a free-standing (101) film of 3 cation layers cut from tetragonal (P42/nmc) Hf0.5Zr0.5O2 (indexed on a 3.6 × 3.6 × 5.2 Å cell, Hf and Zr in alternate planes, with 4 H2O taken up on each face per 45 Å² cell) was studied in r2SCAN+rVV10 (remark: not checked against measurements; it may have no barrier to the lower form; sensitive to the arrangement of H; only metastable), where its ⟨M–O⟩ bond length of 3-coordinated O at the lower-vacuum-level termination equals 2.08 Å, its average Bader charge of O bonded to 3 cations at the surface with the lower vacuum level equals -1.29 e, its ⟨M–O⟩ bond length of 4-coordinated O at the lower-vacuum-level termination equals 2.25 Å, its average Bader charge of O bonded to 4 cations at the surface with the lower vacuum level equals -1.33 e, its average cation–OH bond length for OH coordinated to 1 cation on the lower-vacuum-level face equals 2.10 Å and its mean q_Bader of OH bound to 1 cation (face with lower E_vac) equals -0.70 e.

Within r2SCAN+rVV10, a free-standing (101) film of 8 cation layers cut from polar orthorhombic (Pca21) HfO2 (polar axis c, with 4 H2O taken up on each face per 36 Å² cell) (remark: not checked against measurements; it may have no barrier to the lower form; only metastable) is found to have an average metal–oxygen bond distance for O bonded to 3 cations at the negatively poled surface of 2.09 Å, a mean atoms-in-molecules (AIM) charge per O atom bonded to 3 cations at the negative (P−) polar face of -1.31 e, a ⟨d(M–OH)⟩ for OH bound to 1 cation on the P− face of 2.08 Å, an avg. Bader partial charge of OH (bound to 1 cation, negative polar surface) of -0.67 e, a mean metal–OH distance for OH bonded to 2 metal atoms at the negative polar face of 2.14 Å and a mean Bader charge of μ_2-OH on the face at the negative end of the polarization of -0.68 e.

Within r2SCAN+rVV10, an isolated slab of 8 cation layers cleaved from bulk Fm-3m fluorite CeO2 parallel to (110) (H2O coverage of 1 per 42 Å² on each side) (remark: not checked against measurements; sensitive to the arrangement of H) is found to have a ⟨M–O⟩ bond length of 3-coordinated O at the lower-vacuum-level termination of 2.28 Å, an average Bader charge of O bonded to 3 cations at the surface with the lower vacuum level of -1.15 e, an average cation–OH bond length for OH coordinated to 1 cation on the lower-vacuum-level face of 2.12 Å, a mean q_Bader of OH bound to 1 cation (face with lower E_vac) of -0.61 e, a mean bond distance of OH bridging 3 cations on the side with the lower vacuum level of 2.52 Å and a mean q_Bader of OH bound to 3 cations (face with lower E_vac) of -0.68 e.

a vacuum-separated ZrO2 (111) slab containing 5 cation planes and constructed from the non-centrosymmetric orthorhombic structure (space group Pca2_1) (bulk P along [001], H2O surface density of 4 per 46 Å² on each of the two faces) was studied in r2SCAN+rVV10 (remark: not checked against measurements), where its mean d(M–O_3c) at the P⁺ surface equals 2.12 Å, its average Bader charge of 3-fold coordinated O on the positive polar surface equals -1.32 e, its mean d(M–O_4c) at the P⁺ surface equals 2.21 Å, its average Bader charge of 4-fold coordinated O on the positive polar surface equals -1.35 e, its mean bond distance of OH with 1 neighboring cation at the surface with positive polarization charge equals 2.14 Å and its mean atoms-in-molecules (AIM) charge of OH linked to 1 cation on the positively poled face equals -0.71 e.

a free-standing α-Al2O3(11-20) slab (corundum, R-3c) with 6 cation layers (indices for (a, b, c) = (4.8, 4.8, 13.0) Å, 4 H2O(ads) per 36 Å² on each side) was studied in r2SCAN+rVV10 (remark: not checked against measurements; some molecules are loosely bound and turn easily; sensitive to the arrangement of H), where its average M–O_3c bond length at the higher-vacuum-level surface equals 1.87 Å, its mean atoms-in-molecules (AIM) charge per O atom bonded to 3 cations at the face whose vacuum level lies higher equals -1.64 e, its average M–O_4c bond length at the higher-vacuum-level surface equals 1.91 Å, its mean atoms-in-molecules (AIM) charge per O atom bonded to 4 cations at the face whose vacuum level lies higher equals -1.68 e, its mean d(cation–OH) for OH bonded to 1 cation on the face with higher E_vac equals 1.86 Å and its average Bader charge of OH bonded to 1 cation on the surface with the higher vacuum level equals -0.78 e.

Within r2SCAN+rVV10, a free-standing (-201) film of 6 cation layers cut from β (C2/m) Ga2O3 (indexed on a 12.2 × 3.0 × 5.8 Å cell, 2×1 cell, with 4 H2O taken up on each face per 45 Å² cell) (remark: not checked against measurements) is found to have a mean surface M–(μ_3-O) bond distance of 1.89 Å, an average metal–OH bond length of surface μ_1-OH of 1.84 Å and a mean cation–OH bond distance for 3-fold coordinated OH at the surface of 2.04 Å.

Within r2SCAN+rVV10, the 6-cation-layer unsupported (112) slab of anatase TiO2 (space group I41/amd) (1 O replaced by 2 F apiece on each surface per 29 Å² cell) (remark: not checked against measurements) is found to have a mean surface M–(μ_3-O) bond distance of 1.95 Å and an average net atomic charge (Bader) of surface oxygen with 3 cation neighbors of -1.17 e.

a free-standing rutile (P42/mnm) GeO2(101) slab with 6 cation layers (5 adsorbed H2O per face in a 2×1 cell (46 Å²)) was studied in r2SCAN+rVV10 (remark: not checked against measurements), where its mean surface M–(μ_3-O) bond distance equals 1.88 Å, its average net atomic charge (Bader) of surface oxygen with 3 cation neighbors equals -1.31 e, its average metal–OH bond length of surface μ_1-OH equals 1.86 Å, its average Bader charge on surface OH species coordinated to 1 metal atom equals -0.64 e, its mean cation–OH bond distance for 2-fold coordinated OH at the surface equals 1.89 Å and its average net charge from Bader analysis of surface OH attached to 2 metal centers equals -0.64 e.